When tetragonal MgPdCu2 (space group P4/mmm) is calculated with DFT (r2SCAN), the density of states at the Fermi energy is 0.20 per eV per atom.